Calculated properties

At the HSE06 on r2SCAN geometries level, an O atom (bonded to 2 In and 2 Zn; 2.67 Å from the defect) at an O vacancy holding one H (charge +1; as H on metal; the missing O was bonded to 2 In and 1 Zn; nearest metals Zn at 1.9 Å, In at 2.1 Å, In at 2.3 Å, Ga at 3.2 Å and Ga at 3.3 Å) in amorphous InGaZnO4 (cooled at 270 K/ps) (remark: such values missed their lab check; a learned potential made the glass) shows an oxygen-17 quadrupolar coupling C_Q of 3.31 MHz.